{"formula": "beta-mercury sulfide", "sg": "F-43m", "case": "H interstitial, in the growth that favours it most", "xc": "r2SCAN+rVV10 with HSE06 band edges", "formation energy in the +1 charge state with the Fermi level at the valence band maximum [eV]": 0.17, "formation energy in the 0 charge state with the Fermi level at the valence band maximum [eV]": 0.56}